Calculated properties

With r²SCAN, we obtain for an O atom (bonded to 2 In, 1 Ga and 1 Zn; 3.88 Å from the defect) at an O vacancy holding one H (charge -1; as H on metal; the missing O was bonded to 3 In; nearest metals In at 1.4 Å, In at 2.1 Å, In at 2.3 Å, Zn at 2.9 Å and Zn at 3.3 Å) in amorphous In-Ga-Zn-O (In:Ga:Zn = 4:2:3) (remark: not checked against measurements; a learned potential made the glass; it may ionize in a larger cell; metals trap two of the electrons, and in HSE06 such forms are almost never as stable as charge +1; without the cell's charged background, about 0.2 eV higher per unit of positive charge; with the core hole its sign may differ) a ΔE_B(O 1s, initial state) with respect to the pristine-film O average of 0.09 eV and an O 1s BE shift (initial state only, same atom, defective minus pristine) of -0.12 eV. Calculations on an O atom (bonded to 1 In and 3 Zn; 3.25 Å from the defect) at an O vacancy (charge +2; the missing O was bonded to 2 In and 2 Zn; nearest metals In at 2.5 Å, Zn at 2.6 Å, Zn at 2.6 Å, Zn at 2.6 Å and In at 2.7 Å) in amorphous In-Ga-Zn-O (In:Ga:Zn = 5:1:6) with r²SCAN (remark: not checked against measurements; a learned potential made the glass; without the cell's charged background, about 0.2 eV higher per unit of positive charge; with the core hole its sign may differ) yield a ΔE_B(O 1s, initial state) with respect to the pristine-film O average of 0.14 eV and an O 1s BE shift (initial state only, same atom, defective minus pristine) of 0.33 eV. Calculations on an O atom (bonded to 1 In, 1 Ga and 2 Zn; 3.28 Å from the defect) at an O vacancy holding two H (charge +2; as one H on metal and a hydroxyl; the missing O was bonded to 2 In and 1 Ga; nearest metals Ga at 1.8 Å, In at 2.1 Å, In at 3.0 Å, Ga at 3.7 Å and Ga at 3.7 Å) in glassy InGaZnO₄ with r²SCAN (remark: not checked against measurements; a learned potential made the glass; without the cell's charged background, about 0.2 eV higher per unit of positive charge; with the core hole its sign may differ) yield a ΔE_B(O 1s, initial state) with respect to the pristine-film O average of 0.18 eV and an O 1s BE shift (initial state only, same atom, defective minus pristine) of 0.40 eV. Calculations on an O atom (bonded to 1 Ga and 3 Zn; 2.94 Å from the defect) at an O vacancy holding two H (charge +2; as one H on metal and a hydroxyl; the missing O was bonded to 2 Ga and 1 Zn; nearest metals Ga at 1.8 Å, Zn at 1.9 Å, Ga at 2.0 Å, Ga at 3.2 Å and Ga at 3.4 Å) in amorphous In-Ga-Zn-O (In:Ga:Zn = 1:1:4) with r²SCAN (remark: not checked against measurements; a learned potential made the glass; without the cell's charged background, about 0.2 eV higher per unit of positive charge; with the core hole its sign may differ) yield a ΔE_B(O 1s, initial state) with respect to the pristine-film O average of 0.62 eV and an O 1s BE shift (initial state only, same atom, defective minus pristine) of 0.33 eV. Calculations on an O atom (bonded to 3 In; 3.19 Å from the defect) at interstitial H (charge -1; as a hydroxyl; nearest metals In at 2.7 Å, In at 2.8 Å, In at 2.9 Å, In at 3.0 Å and In at 3.1 Å) in glassy In₂O₃ with r²SCAN (remark: not checked against measurements; a learned potential made the glass; it may ionize in a larger cell; metals trap two of the electrons, and in HSE06 such forms are almost never as stable as charge +1; without the cell's charged background, about 0.2 eV higher per unit of positive charge; with the core hole its sign may differ) yield a ΔE_B(O 1s, initial state) with respect to the pristine-film O average of -0.20 eV and an O 1s BE shift (initial state only, same atom, defective minus pristine) of 0.02 eV. With r²SCAN, we obtain for an O atom (bonded to 3 In and 1 Ga; 3.38 Å from the defect) at an O vacancy holding two H (charge 0; as two H on metals; the missing O was bonded to 2 In and 2 Zn; nearest metals Zn at 2.0 Å, In at 2.1 Å, In at 2.2 Å, Zn at 2.5 Å and Zn at 3.4 Å) in amorphous In-Ga-Zn-O (In:Ga:Zn = 2:1:1) (remark: not checked against measurements; a learned potential made the glass; with the core hole its sign may differ) a ΔE_B(O 1s, initial state) with respect to the pristine-film O average of 0.63 eV and an O 1s BE shift (initial state only, same atom, defective minus pristine) of 0.21 eV. Calculations on an O atom (bonded to 3 In and 1 Zn; 3.03 Å from the defect) at an O vacancy holding one H (charge +1; as H on metal; the missing O was bonded to 2 In and 2 Zn; nearest metals Zn at 2.0 Å, In at 2.1 Å, In at 2.4 Å, Zn at 2.6 Å and Zn at 3.1 Å) in amorphous In-Ga-Zn oxide (In:Ga:Zn = 3:1:1) with r²SCAN (remark: not checked against measurements; a learned potential made the glass; without the cell's charged background, about 0.2 eV higher per unit of positive charge; with the core hole its sign may differ) yield a ΔE_B(O 1s, initial state) with respect to the pristine-film O average of -0.13 eV and an O 1s BE shift (initial state only, same atom, defective minus pristine) of 0.13 eV. With r²SCAN, we obtain for an O atom (bonded to 3 Ga; 3.82 Å from the defect) at interstitial H (charge -1; as a hydroxyl; nearest metals Ga at 2.6 Å, Ga at 2.6 Å, In at 2.8 Å, Ga at 3.1 Å and Ga at 3.1 Å) in amorphous In-Ga oxide (In:Ga = 1:5) (remark: not checked against measurements; a learned potential made the glass; metals trap two of the electrons, and in HSE06 such forms are almost never as stable as charge +1; without the cell's charged background, about 0.2 eV higher per unit of positive charge; with the core hole its sign may differ) a ΔE_B(O 1s, initial state) with respect to the pristine-film O average of 0.09 eV and an O 1s BE shift (initial state only, same atom, defective minus pristine) of 0.12 eV. Calculations on an O atom (bonded to 2 Ga and 1 Zn; 3.45 Å from the defect) at an O vacancy holding two H (charge 0; as two H on metals; the missing O was bonded to 2 Ga and 1 Zn; nearest metals Ga at 1.8 Å, Zn at 1.9 Å, Ga at 2.2 Å, Zn at 3.2 Å and Ga at 3.2 Å) in amorphous GaZnO_x (Ga/Zn = 1/1) with r²SCAN (remark: not checked against measurements; a learned potential made the glass; with the core hole its sign may differ) yield a ΔE_B(O 1s, initial state) with respect to the pristine-film O average of -0.09 eV and an O 1s BE shift (initial state only, same atom, defective minus pristine) of -0.16 eV. With r²SCAN, we obtain for an O atom (bonded to 2 In and 2 Zn; 3.11 Å from the defect) at interstitial H (charge +1; as a hydroxyl; nearest metals Zn at 2.4 Å, Zn at 2.5 Å, In at 2.6 Å, Ga at 2.6 Å and In at 2.7 Å) in amorphous In-Ga-Zn-O (In:Ga:Zn = 1:3:2) (remark: not checked against measurements; a learned potential made the glass; without the cell's charged background, about 0.2 eV higher per unit of positive charge; with the core hole its sign may differ) a ΔE_B(O 1s, initial state) with respect to the pristine-film O average of 0.20 eV and an O 1s BE shift (initial state only, same atom, defective minus pristine) of 0.06 eV. Calculations on an O atom (bonded to 3 In and 1 Zn; 3.92 Å from the defect) at interstitial H (charge +1; as a hydroxyl; nearest metals Zn at 2.3 Å, In at 2.6 Å, In at 2.8 Å, In at 2.9 Å and Zn at 3.2 Å) in amorphous InZnO_x (In/Zn = 1/2) with r²SCAN (remark: not checked against measurements; a learned potential made the glass; without the cell's charged background, about 0.2 eV higher per unit of positive charge; with the core hole its sign may differ) yield a ΔE_B(O 1s, initial state) with respect to the pristine-film O average of -0.08 eV and an O 1s BE shift (initial state only, same atom, defective minus pristine) of 0.07 eV. Calculations on an O atom (bonded to 1 In and 2 Ga; 3.35 Å from the defect) at an O vacancy (charge +2; the missing O was bonded to 3 Ga; nearest metals Ga at 2.5 Å, Ga at 2.7 Å, Ga at 3.3 Å, Zn at 3.3 Å and Zn at 3.4 Å) in amorphous In-Ga-Zn-O (In:Ga:Zn = 1:2:1) with r²SCAN (remark: not checked against measurements; a learned potential made the glass; includes a lasting rearrangement of the glass; without the cell's charged background, about 0.2 eV higher per unit of positive charge; with the core hole its sign may differ) yield a ΔE_B(O 1s, initial state) with respect to the pristine-film O average of 0.28 eV and an O 1s BE shift (initial state only, same atom, defective minus pristine) of 0.26 eV. With r²SCAN, we obtain for an O atom (bonded to 1 Ga and 3 Zn; 3.36 Å from the defect) at an O vacancy holding one H (charge -1; as H on metal; the missing O was bonded to 2 Ga and 2 Zn; nearest metals Ga at 1.3 Å, Zn at 1.8 Å, Zn at 2.0 Å, Zn at 3.1 Å and Ga at 3.6 Å) in amorphous In-Ga-Zn-O (In:Ga:Zn = 1:3:6) (remark: not checked against measurements; a learned potential made the glass; metals trap two of the electrons, and in HSE06 such forms are almost never as stable as charge +1; includes a lasting rearrangement of the glass; without the cell's charged background, about 0.2 eV higher per unit of positive charge; with the core hole its sign may differ) a ΔE_B(O 1s, initial state) with respect to the pristine-film O average of -0.11 eV and an O 1s BE shift (initial state only, same atom, defective minus pristine) of -0.14 eV. With r²SCAN, we obtain for an O atom (bonded to 1 In, 2 Ga and 1 Zn; 3.79 Å from the defect) at interstitial H (charge -1; as a hydroxyl; nearest metals In at 2.6 Å, In at 2.6 Å, Ga at 2.7 Å, Zn at 2.8 Å and In at 3.1 Å) in amorphous In-Ga-Zn-O (In:Ga:Zn = 3:1:2) (remark: not checked against measurements; a learned potential made the glass; it may ionize in a larger cell; metals trap two of the electrons, and in HSE06 such forms are almost never as stable as charge +1; without the cell's charged background, about 0.2 eV higher per unit of positive charge; with the core hole its sign may differ) a ΔE_B(O 1s, initial state) with respect to the pristine-film O average of 0.04 eV and an O 1s BE shift (initial state only, same atom, defective minus pristine) of -0.36 eV. Calculations on an O atom (neighbours Ga at 1.96 Å (which has 4 O), Ga at 1.97 Å (5 O), In at 2.43 Å (6 O), In at 2.44 Å (7 O); 2.55 Å from the defect) at interstitial H (charge -1; as H on metal; nearest metals Ga at 1.7 Å, In at 1.9 Å, In at 3.0 Å, Ga at 3.0 Å and In at 3.2 Å) in amorphous In-Ga-Zn oxide (In:Ga:Zn = 2:1:2) with r²SCAN (remark: not checked against measurements; a learned potential made the glass; usually not the lowest form at this charge; without the cell's charged background, about 0.2 eV higher per unit of positive charge; with the core hole its sign may differ) yield a ΔE_B(O 1s, initial state) with respect to the pristine-film O average of -0.55 eV and an O 1s BE shift (initial state only, same atom, defective minus pristine) of -0.31 eV. With r²SCAN, we obtain for an O atom (bonded to 3 Ga; 3.12 Å from the defect) at interstitial H (charge -1; as a hydroxyl; nearest metals Ga at 2.4 Å, Zn at 2.6 Å, Zn at 2.6 Å, In at 2.8 Å and Ga at 2.9 Å) in amorphous In-Ga-Zn-O (In:Ga:Zn = 2:2:1) (remark: not checked against measurements; a learned potential made the glass; it may ionize in a larger cell; metals trap two of the electrons, and in HSE06 such forms are almost never as stable as charge +1; without the cell's charged background, about 0.2 eV higher per unit of positive charge; with the core hole its sign may differ) a ΔE_B(O 1s, initial state) with respect to the pristine-film O average of 0.81 eV and an O 1s BE shift (initial state only, same atom, defective minus pristine) of -0.08 eV.